We ran HSE06 on Zn_i in Si (charge +1, spin 1/2, about Td symmetry, nucleus: Si with 4 Si at 2.35 to 2.36 Å, 9.73 Å from the atom with the most spin, mean of 12 alike) (remark: probably depends on the cell's size; the isotropic part lacks core polarization) and found that its Si-29 contact hyperfine constant is -2.81 MHz and its ²⁹Si anisotropic hyperfine parameter b (with A∥ = a + 2b) is -0.28 MHz.